With MACE-MPA-0 (machine-learned potential), we obtain for GaLa3O (P4/mmm, #123) (remark: doubtful: it relaxed to a cell whose proportions differ from the given one's by over 8%) a min. optical phonon freq. at Γ (imag. as negative) of 69.28 cm-1.
With MS2, we obtain for NiGe (P6_3/mmc, #194) a DOS within ~0.2 eV of EF of 0.462 states/eV per atom and a mean Fermi velocity ⟨vF⟩ of 7.136 10⁵ m/s.
With DFT-r2SCAN, we obtain for ScYAs (P4/nmm, #129) an electron-phonon resistivity at 300 K of 46.1 μΩ cm.
Calculations on GaAlP2 (I-42d) (+1.5% biaxial strain in the (001) plane) with DFT-r2SCAN yield a volume of 20.7 Å^3/atom.
Calculations on Re3S5Te (Cm, #8) with HSE06+D3(BJ) yield a DOS within ~0.2 eV of EF of 0.356 states/eV per atom.
With DFT-HSE06, we obtain for Sr3Hf3Sb2P4 (P-1) a volume of 25.0 Å^3/atom.
With DFT-r2SCAN, we obtain for Ni2AlCu3O6 (C2/m, #12) an avg. distance from Ni to its 6 NNs of 1.970 angstrom and an avg. distance from Al to its 6 NNs of 1.899 angstrom.
Experiment gives unstrained MgGeO3 (phase not stated) a refractive index of 1.741 (at 589 nm, least principal value). With DFT-PBEsol, we obtain for post-perovskite MgGeO3 (Cmcm, #63) (uniaxial strain ε = +1.5% along [010]) a min. optical phonon freq. at Γ (imag. as negative) of 119.6 cm-1, an orientationally averaged electronic relative permittivity εr,∞ of 4.031 and a direction-averaged n(0) of 2.008.
Calculations on TiTaSi (I4/mmm, #139) with optB88-vdW yield a DOS within ~0.2 eV of EF of 0.613 states/eV per atom.
With HISS, we obtain for CdAg2SiSeTe3 (Cm, #8) (ε_biax = -2.4% in the (100) plane) a calculated direct gap Eg,dir of 1.623 eV, an E_strain of 8.766 meV/atom and an average in-plane stress (σxx + σyy)/2 (tensile > 0) of -1.956 GPa.
In experiments on NbLaO4 (C2/c), the static permittivity is 20 (ceramic, at microwave frequency). Calculations on NbLaO4 (F-43m, #216) with r2SCAN+D3(BJ)-ATM yield an εs of 4.8.
With DFT-PBEsol, we obtain for Hf3AgCu2 (P4/mmm) a DOS within ~0.2 eV of EF of 1.267 states/eV per atom, a Hill shear modulus of 21.65 GPa, an isotropic Young's modulus in the Voigt–Reuss–Hill (VRH) scheme of 61.66 GPa, a C11 of 143.7 GPa, a C12 of 127.9 GPa and a C13 of 134.0 GPa.
With MGGAC, we obtain for RuMo3 (P2/m, #10) (constrained to the Mo3Ag lattice) a DOS within ~0.2 eV of EF of 1.086 states/eV per atom and a mean Fermi velocity ⟨vF⟩ of 4.040 10⁵ m/s.
Calculations on SnGe5 (Imm2, #44) ((010) biaxial strain, ε∥ = +4.5%, ε⊥ = 0) with DFT-r2SCAN yield a mean nearest-neighbor separation of 2.545 angstrom, a min. Ge–1NN distance of 2.512 angstrom and a first-shell Ge bond distance (max.) of 2.705 angstrom.
Calculations on Y2Ru2Zn (Immm) with HSEsol yield a volume of 19.2 Å^3/atom.
Calculations on ordered Sn0.75Ge0.25O2 (R-3, #148) with rev-vdW-DF2 yield a volume of 10.7 Å^3/atom.
With PET-OMAD-S (machine-learned potential), we obtain for Y6AlSn (P4/mmm) a Hill shear modulus of 33.64 GPa, an isotropic Young's modulus in the Voigt–Reuss–Hill (VRH) scheme of 82.46 GPa, a C11 of 84.29 GPa, a C12 of 33.67 GPa, a C13 of 32.94 GPa and a C33 of 83.23 GPa.
Calculations on monoclinic BaCO3 (P21/m) with DFT-HSE06 yield a calculated direct gap Eg,dir of 6.449 eV.
With DFT (LDA), we obtain for Ti3RhMn2 (P4/mmm) a magnetic moment per atom of 0.00 μB per atom.
Calculations on RhZrLiGe (F-43m, #216) with PET-MAD-S 1.6 (machine-learned potential) (remark: without LO-TO splitting) yield a highest phonon wavenumber at q = 0 (without LO–TO splitting) of 355 cm-1.
Calculations on Bi2IrLiO6 (R3, #146) with DFT-r2SCAN (remark: without LO-TO splitting) yield a highest phonon wavenumber at q = 0 (without LO–TO splitting) of 627 cm-1.
Calculations on TiKO3 (C2/m, #12) with DFT-HSE06 yield a ⟨d⟩ from the Ti site to its 6 NNs of 1.992 angstrom.
Calculations on Pt2Sn3S8Se2 (P3m1, #156) with r2SCAN+D3(BJ) yield a direction-averaged hole mass mh (harmonic mean) of 1.718 m0.
Calculations on Rb2AlH5 (P4/mmm) with SCAN yield a direction-averaged hole mass mh (harmonic mean) of 0.992 m0.